DFT results

a Σ5(310) grain boundary in Mo with S in hole 1 and O for its tight atom by PET-MAD (a learned potential) => per-defect segregation energy -2.18 eV, specific grain-boundary energy -2.79 J m⁻², excess volume per unit area 1.62 angstrom
Σ27(115) grain boundary in Rh with Cl in hole 1 and O in hole 3 and Si for its tight atom by r²SCAN => per-defect segregation energy -1.39 eV, specific grain-boundary energy -2.15 J m⁻², excess volume per unit area 1.93 angstrom, specific GB resistivity γ 0.757 fΩ m²